- C4H9N7 (space group P2_1/m), at a pressure of 6 GPa: rVV10 (remark: doubtful) reciprocal of the direction-averaged inverse hole effective mass 4.982 m_e
- Na2Se3Si (space group Cmc2_1): r2SCAN reciprocal of the direction-averaged inverse hole effective mass 1.052 m_e
- AgNaO2 (space group Pmmm): LDA (VWN) (remark: doubtful: the gap is so narrow that the bands may be inverted) reciprocal of the direction-averaged inverse hole effective mass 1.863 m_e
- carbon dioxide phase I, ε_[110] = -1.5%, uniaxial: HSE06+D3 (remark: doubtful) reciprocal of the direction-averaged inverse hole effective mass 4.951 m_e
- CF2N2Sr2 (space group P-3m1): rSCAN (remark: doubtful) reciprocal of the direction-averaged inverse hole effective mass 6.339 m_e
- BiCo2GaNb2 (space group I-42d): PBEsol reciprocal of the direction-averaged inverse hole effective mass 0.684 m_e, GH 81.15 GPa, VRH Young's modulus 209.5 GPa, elastic stiffness c11 297.9 GPa, elastic stiffness c12 103.7 GPa
- AgCl6K2Rh (space group Fm-3m): SCAN reciprocal of the direction-averaged inverse hole effective mass 2.572 m_e
- AgF2H (space group R-3m): PBEsol (remark: doubtful) reciprocal of the direction-averaged inverse hole effective mass 5.106 m_e
- C16H11IO (space group P1), at a pressure of 2 GPa: rVV10 reciprocal of the direction-averaged inverse hole effective mass 1.739 m_e
- RbAuCl4 (space group P21/c): PBEsol reciprocal of the direction-averaged inverse hole effective mass 2.619 m_e
- Hg2Se4TeZn3 (space group Imm2): AK13 (remark: doubtful) reciprocal of the direction-averaged inverse hole effective mass 0.332 m_e
- Hf4S9SeSn (space group P3m1), at a pressure of 2 GPa: rev-vdW-DF2 reciprocal of the direction-averaged inverse hole effective mass 0.303 m_e
- Br2I2SeW (space group P1): rev-vdW-DF2 (remark: doubtful) reciprocal of the direction-averaged inverse hole effective mass 1.539 m_e
- Ga2SiGeO6 (space group P31m), at 9 GPa: r2SCAN reciprocal of the direction-averaged inverse hole effective mass 0.973 m_e
- C5H5NO3S (space group P2_1/c), at a pressure of 6 GPa: r2SCAN+D3(BJ) (remark: doubtful) reciprocal of the direction-averaged inverse hole effective mass 4.351 m_e
- Hf2O6SnSr (space group R3): SCAN reciprocal of the direction-averaged inverse hole effective mass 1.201 m_e
- ordered Mg0.6Hg0.4Te (space group I-4m2): PBEsol reciprocal of the direction-averaged inverse hole effective mass 0.237 m_e, GH 12.51 GPa, VRH Young's modulus 33.86 GPa, elastic stiffness c11 60.15 GPa, elastic stiffness c12 23.22 GPa
- BBe2HO3 (space group R-3c), ε_biax = -3% in the (0001) plane: PBEsol reciprocal of the direction-averaged inverse hole effective mass 1.419 m_e, strain energy 23.68 meV per atom, mean biaxial stress (tension positive) -13.33 GPa
- Al2F10GePb (space group C2), using the PbGeGa2F10 cell parameters: PBEsol (remark: doubtful) reciprocal of the direction-averaged inverse hole effective mass 5.801 m_e
- ordered W0.5Mo0.5O3, freestanding sheet, +0.8% in-plane biaxial strain: PBEsol reciprocal of the direction-averaged inverse hole effective mass 1.212 m_e, strain energy 1.029 meV per atom, mean in-plane 2D stress (positive = tensile) 1.730 N/m
- C26H26Br2N2Te3 (space group P-1): MS0 (remark: doubtful) reciprocal of the direction-averaged inverse hole effective mass 2.686 m_e
- ordered GeS0.25Se0.75 (space group Pm), ε_[010] = +1%, uniaxial: rev-vdW-DF2 reciprocal of the direction-averaged inverse hole effective mass 0.513 m_e, strain energy 0.336 meV per atom, longitudinal stress in uniaxial tension (+) or compression (−) 0.498 GPa
- IrKSe2 (space group P-3m1): PBEsol reciprocal of the direction-averaged inverse hole effective mass 0.896 m_e, GH 34.38 GPa, VRH Young's modulus 87.22 GPa, elastic stiffness c11 134.8 GPa, elastic stiffness c12 47.13 GPa
- Al4Ga4Se7Te (space group P3m1), (0001)-plane biaxial strain: +1.5%, cell clamped out of plane: r2SCAN+D3(BJ) (remark: doubtful) reciprocal of the direction-averaged inverse hole effective mass 0.325 m_e